First-principles data

La2Si2O7 (P1, triclinic), F_{O}, site 1a at 0.64 0.04 0.01, in the growth that favours it most
functional: r²SCAN with HSE06 band edges
remark: further charges may be stable
formation energy with the Fermi level at midgap: -0.05 eV

cubic perovskite KMnF3 (Pm-3m), (100) surface, ending in MnF2 over KF, from the bulk band edges
functional: r²SCAN+U
E_vac − E_VBM: 5.06 eV

β-SrCN2 (R-3m), interstitial N
functional: r²SCAN with HSE06 band edges
donor level (+1/0) above E_v: 1.00 eV
donor level (+1/0) below E_c: 3.38 eV
acceptor level (0/-1) above E_v: 1.99 eV
acceptor level (0/-1) below E_c: 2.39 eV
double acceptor level (-1/-2) above E_v: 3.51 eV
double acceptor level (-1/-2) below E_c: 0.87 eV

IrLa3O7(101) (Cmcm, orthorhombic), terminated by half a plane of O, with O and O beneath
functional: r2SCAN
vacuum work function: 4.49 eV

Zn(N3)2 (P21/c), (010) surface, ending in N over N, from the bulk band edges
functional: r²SCAN+rVV10
EA: 3.50 eV

InZn2Ca(001) (Pmma, orthorhombic), In-terminated, with Ca beneath
functional: r2SCAN
vacuum work function: 3.68 eV

ordered Hf0.5Zr0.5O2 (Pc, monoclinic), Ti_{Hf}-Al_{Hf} associate, an ordered alloy
functional: HSE06
remark: Al_Hf–Ti_Hf(+1) can rearrange into a lower defect; Al_Hf–Ti_Hf can rearrange into a lower defect; the host may rearrange around Al_Hf–Ti_Hf(+1); shallow levels aren't counted
most positive stable charge state: 1 e

Ti9ScN9(001) (P-1, triclinic), terminated by half a plane of N, with 2 Ti beneath
functional: r2SCAN
vacuum work function: 3.57 eV

In2S3 (R-3c), (01-12) surface, ending in S over In, from the bulk band edges
functional: r2SCAN
E_vac − E_VBM: 6.42 eV

CuAlTeSe (I-42d, tetragonal), chemically disordered alloy
functional: HSE06
calculated band gap: 2.06 eV

TiBiSbO6(10-12) (P-31c, trigonal), terminated by 2 O, with 2 O and TiSb beneath, from the bulk band edges
functional: r2SCAN
EA: 4.59 eV

GaSr3N3 (P6_3/m, hexagonal), Gd_{Sr}
functional: HSE06
remark: 4f levels left out
donor level (+1/0) above E_v: 1.41 eV
donor level (+1/0) below E_c: 0.02 eV

BaSiN2 (Cmce), interstitial H
functional: HSE06
transition level (+1/-1) above E_v: 2.56 eV
transition level (+1/-1) below E_c: 1.56 eV

wilhelmkleinite (ZnFe2As2O10H2), (010) facet, O-terminated, with FeAsO3H beneath, from the bulk band edges
functional: r²SCAN+U
EA: 5.40 eV

AgCuCdSiTe4 (I-4), (103) surface, ending in Te over Si, from the bulk band edges
functional: HSE06
E_vac − E_VBM: 5.31 eV

Al4Hf2C5(10-11) (R-3m, rhombohedral), terminated by half a plane of Hf, with C beneath and, on the other side, terminated by half a plane of Hf, with Hf beneath
functional: r2SCAN
mean specific surface energy: 2.98 J/m²
tensile surface stress averaged over both faces and all in-plane directions: -0.8 N/m